Simulation summary

Calculations on an N atom (in C12H31N4W; bonded to H, 2 C and W; donating an H bond to O) of reacted W(NtBu)2(NMe2)2 (turned into C12H31N4W (with H from the slab, on O)) on amorphous Al2O3 surface at a coverage of 7.2 OH per nm² (coverage 0.45 per nm²) with PBEsol ΔSCF on r²SCAN+rVV10 geometries (remark: not checked against measurements; one small patch, and a learned potential made the glass; the surface is metastable, as it has a lower form; other products may be lower) yield a core-level N 1s binding-energy shift (relative to N bonded to 2 C and W in gaseous W(NtBu)2(NMe2)2) of 1.70 eV.